Simulation summary

CrMn$_3$S$_6$ (R$\bar{3}$, rhombohedral), at 600 kelvin | DFT-r2SCAN (remark: metallic, and in good metals electrons carry most of the heat; the lattice part leaves out scattering by electrons, so may be too high) | phononic part of the thermal conductivity: 1.4 W/(m·K) | isotopically pure lattice thermal conductivity: 1.4 W/(m·K) | κ$_{lat}$ (grain size 100 nm): 1.2 W/(m·K) | phonon thermal diffusivity: 0.62 mm²/s | volumetric heat capacity at constant volume: 2.22 MJ/(m³ K) | heat-capacity-weighted anharmonic phonon linewidth as a percentage of frequency: 7.3
MoO$_5$P (P4/n, tetragonal), at 600 kelvin | r2SCAN+U+rVV10 | a-axis lattice thermal conductivity: 6.4 W/(m·K) | lattice thermal conductivity κ$_l$ in the b direction: 6.4 W/(m·K) | κ$_{ph}$ ∥ c: 3.0 W/(m·K)
In3AsSe3 (Pmn21), at 300 K | r2SCAN+rVV10 | phononic part of the thermal conductivity: 2.4 W/(m·K) | isotopically pure lattice thermal conductivity: 2.4 W/(m·K) | κ$_{lat}$ (grain size 100 nm): 1.8 W/(m·K) | phonon thermal diffusivity: 1.8 mm²/s | volumetric heat capacity at constant volume: 1.36 MJ/(m³ K) | heat-capacity-weighted anharmonic phonon linewidth as a percentage of frequency: 1.7
MnCo$_2$Se$_4$ (C2/m, monoclinic), at 600 kelvin | DFT-r2SCAN (remark: metallic, and in good metals electrons carry most of the heat; the lattice part leaves out scattering by electrons, so may be too high) | a-axis lattice thermal conductivity: 1.4 W/(m·K) | lattice thermal conductivity κ$_l$ in the b direction: 2.9 W/(m·K) | κ$_{ph}$ ∥ c: 2.1 W/(m·K)
LuRbS$_2$ (R$\bar{3}$m, rhombohedral), at 300 kelvin | r2SCAN+rVV10 | a-axis lattice thermal conductivity: 6.0 W/(m·K) | lattice thermal conductivity κ$_l$ in the b direction: 6.0 W/(m·K) | κ$_{ph}$ ∥ c: 3.3 W/(m·K)
Rb$_2$TeSe$_2$ (Cmc2$_1$, orthorhombic), at 300 kelvin | r2SCAN+rVV10 | phononic part of the thermal conductivity: 0.65 W/(m·K) | isotopically pure lattice thermal conductivity: 0.65 W/(m·K) | κ$_{lat}$ (grain size 100 nm): 0.56 W/(m·K) | phonon thermal diffusivity: 0.55 mm²/s | volumetric heat capacity at constant volume: 1.18 MJ/(m³ K) | heat-capacity-weighted anharmonic phonon linewidth as a percentage of frequency: 3.6
olivine-type MnCaGeO$_4$, at 300 kelvin | r2SCAN+U | a-axis lattice thermal conductivity: 3.9 W/(m·K) | lattice thermal conductivity κ$_l$ in the b direction: 5.8 W/(m·K) | κ$_{ph}$ ∥ c: 6.3 W/(m·K)
AlScCa$_2$S$_5$ (Cmc2$_1$, orthorhombic), at 300 kelvin | DFT-r2SCAN | a-axis lattice thermal conductivity: 3.9 W/(m·K) | lattice thermal conductivity κ$_l$ in the b direction: 1.2 W/(m·K) | κ$_{ph}$ ∥ c: 1.2 W/(m·K)